DFT results

InAs [F-43m, #216], coherent (111) twin boundary, a rotation twin, repeated every 36 Å / HSE06 on r²SCAN geometries (remark: not checked against measurements; a shift away from the gap comes only from the repetition) / computed band gap narrowing: -0.011 eV / valence band edge relative to the perfect crystal's: -0.002 eV / conduction band edge relative to the perfect crystal's: 0.009 eV
SiC [P63mc], single Shockley stacking fault (3,1) on (0001), 4H polytype, Zhdanov numbers counted towards the Si face, under 3% compressive strain along the plane's normal, counting the work against that constant stress, repeated every 49 Å / r2SCAN meta-GGA (remark: not checked against measurements; a shift away from the gap comes only from the repetition) / computed band gap narrowing: 0.279 eV / valence band edge relative to the perfect crystal's: -0.008 eV / conduction band edge relative to the perfect crystal's: -0.287 eV
InP [F-43m, #216], (110) antiphase boundary, after sliding sideways from the ideal structure, under 3% compressive strain along the plane's normal, counting the work against that constant stress, repeated every 28 Å / HSE06 on r²SCAN geometries (remark: not checked against measurements; a shift away from the gap comes only from the repetition) / computed band gap narrowing: 0.324 eV / valence band edge relative to the perfect crystal's: 0.348 eV / conduction band edge relative to the perfect crystal's: 0.024 eV
GaP [F-43m, #216], ISF lying in the (111) plane, under 3% tensile strain along the plane's normal, counting the work against that constant stress, repeated every 45 Å / r2SCAN meta-GGA (remark: not checked against measurements) / computed band gap narrowing: 0.027 eV / valence band edge relative to the perfect crystal's: 0.019 eV / conduction band edge relative to the perfect crystal's: -0.008 eV
ZnS [P63mc], inversion domain boundary of the type IDB* on (10-10), after sliding sideways from the ideal structure, repeated every 30 Å / HSE06 on r²SCAN geometries (remark: not checked against measurements; a shift away from the gap comes only from the repetition) / computed band gap narrowing: -0.019 eV / valence band edge relative to the perfect crystal's: -0.003 eV / conduction band edge relative to the perfect crystal's: 0.016 eV
GaN [P6_3mc, #186], (0001) I3 (T2) stacking fault, repeated every 52 Å / r2SCAN meta-GGA (remark: not checked against measurements) / computed band gap narrowing: 0.063 eV / valence band edge relative to the perfect crystal's: 0.033 eV / conduction band edge relative to the perfect crystal's: -0.030 eV
AlAs [F-43m, #216], extrinsic SF on (111), repeated every 52 Å / HSE06 on r²SCAN geometries (remark: a shift away from the gap comes only from the repetition) / computed band gap narrowing: -0.008 eV / valence band edge relative to the perfect crystal's: 0.022 eV / conduction band edge relative to the perfect crystal's: 0.030 eV
InSb [F-43m, #216], (110) antiphase boundary, after sliding sideways from the ideal structure, under 3% compressive strain along the plane's normal, counting the work against that constant stress, repeated every 30 Å / HSE06 on r²SCAN geometries (remark: not checked against measurements; the cell has little or no gap; a shift away from the gap comes only from the repetition) / computed band gap narrowing: 0.176 eV / valence band edge relative to the perfect crystal's: 0.183 eV / conduction band edge relative to the perfect crystal's: 0.007 eV
GaAs [F-43m, #216], (110) antiphase boundary, after sliding sideways from the ideal structure, under 3% compressive strain along the plane's normal, counting the work against that constant stress, repeated every 29 Å / HSE06 on r²SCAN geometries (remark: not checked against measurements) / computed band gap narrowing: 0.282 eV / valence band edge relative to the perfect crystal's: 0.256 eV / conduction band edge relative to the perfect crystal's: -0.026 eV / computed band gap without the fault: 1.411 eV
ZnSe [F-43m, #216], ISF lying in the (111) plane, under 2% tensile biaxial strain in the plane, repeated every 45 Å / HSE06 on r²SCAN geometries (remark: not checked against measurements; a shift away from the gap comes only from the repetition) / computed band gap narrowing: -0.017 eV / valence band edge relative to the perfect crystal's: -0.007 eV / conduction band edge relative to the perfect crystal's: 0.010 eV
AlSb [F-43m, #216], (110) antiphase boundary, under 2% tensile biaxial strain in the plane, repeated every 30 Å / HSE06 on r²SCAN geometries (remark: not checked against measurements) / computed band gap narrowing: 0.276 eV / valence band edge relative to the perfect crystal's: 0.226 eV / conduction band edge relative to the perfect crystal's: -0.050 eV / computed band gap without the fault: 1.556 eV
CdS [P6_3mc, #186], intrinsic I_1 fault on the (0001) plane, under 2% compressive biaxial strain in the plane, repeated every 52 Å / TASK on r²SCAN geometries (remark: not checked against measurements) / computed band gap narrowing: 0.008 eV / valence band edge relative to the perfect crystal's: 0.001 eV / conduction band edge relative to the perfect crystal's: -0.007 eV
ZnTe [F-43m, #216], (110) antiphase boundary, after sliding sideways from the ideal structure, under 2% tensile biaxial strain in the plane, repeated every 30 Å / TASK on r²SCAN geometries (remark: not checked against measurements) / computed band gap narrowing: 1.275 eV / valence band edge relative to the perfect crystal's: 0.620 eV / conduction band edge relative to the perfect crystal's: -0.655 eV
BAs [F-43m, #216], coherent (111) twin boundary, a rotation twin, under 2% compressive biaxial strain in the plane, repeated every 36 Å / HSE06 on r²SCAN geometries (remark: not checked against measurements; a shift away from the gap comes only from the repetition) / computed band gap narrowing: -0.044 eV / valence band edge relative to the perfect crystal's: 0.021 eV / conduction band edge relative to the perfect crystal's: 0.064 eV
BN [P6_3mc, #186], (0001) I3 (T2) stacking fault, repeated every 50 Å / HSE06 on r²SCAN geometries (remark: a shift away from the gap comes only from the repetition) / computed band gap narrowing: -0.049 eV / valence band edge relative to the perfect crystal's: -0.001 eV / conduction band edge relative to the perfect crystal's: 0.048 eV
InN [P6_3mc, #186], intrinsic I_1 fault on the (0001) plane, under 3% tensile strain along the plane's normal, counting the work against that constant stress, repeated every 50 Å / TASK on r²SCAN geometries (remark: not checked against measurements) / computed band gap narrowing: 0.023 eV / valence band edge relative to the perfect crystal's: 0.011 eV / conduction band edge relative to the perfect crystal's: -0.012 eV